First-principles data

IrNiPd4 (space group Amm2), biaxial ε_∥ = +0.75%, (001) plane by DFT-PBEsol => net magnetization 0.3 μB/atom
Zn2NiO3 (space group P-3m1) by DFT-HSE06 => net magnetization 0.3 μB/atom
TiMnTe$_4$ (space group P$\bar{3}$m1, #164), (0001)-plane biaxial strain: -1.5% by vdW-DF-cx => net magnetization 0.5 μB/atom
LaCuSb$_2$O$_7$Cl (space group P4/mmm, #123) by DFT-PBEsol => net magnetization 0.1 μB/atom
VSn2Se6 (space group C2/m), +3% uniaxial strain along [010] by rev-vdW-DF2 => net magnetization 0.1 μB/atom
ScMnPt$_2$ (space group P4/mmm, #123), (001)-plane biaxial strain: -3.6% by WC => net magnetization 0.9 μB/atom
La$_2$Fe$_2$O$_3$S$_2$ (space group I4/mmm, #139), +2.4% [110] uniaxial strain, lateral dimensions fixed by DFT-r2SCAN => net magnetization 0.9 μB/atom
MoReS$_4$ (space group P$\bar{6}$m2, #187), P = 1.5 GPa by r²SCAN+rVV10 => net magnetization 0.1 μB/atom
AgCr4MnSe8 (space group F-43m), -0.8% biaxial strain in the (001) plane by DFT-PBEsol => net magnetization 1.1 μB/atom
Ba$_2$FePtO$_6$ (space group Fm$\bar{3}$m, #225) by DFT-PBEsol => net magnetization 0.5 μB/atom
Rh5Fe (space group P4/mmm), at 10 GPa by DFT-r2SCAN (remark: not the ground state) => net magnetization 0.5 μB/atom
Ti$_2$CoAl$_5$ (space group P4/mmm, #123), P = 4.5 GPa by TASK (remark: doubtful: the run may have ended in a false, metastable or unconverged electronic or spin state) => net magnetization 0.2 μB/atom
Cr$_2$CdC (space group Cm, #8), up-up-down spin configuration by HISS (remark: doubtful) => net magnetization 0.3 μB/atom
CeFeSi (space group P4/nmm, #129), (001) biaxial strain, ε$_∥$ = +2.25%, ε$_⊥$ = 0 by DFT-PBEsol => net magnetization 0.1 μB/atom
Fe10MnCo (space group P-1) by HISS => net magnetization 2.9 μB/atom
TiMnPtIn (space group F$\bar{4}$3m, #216), same cell size and shape as TiMnPtAl by DFT-HSE06 (remark: doubtful: a missing or small moment may come from starting with too little spin, or none) => net magnetization 0.0 μB/atom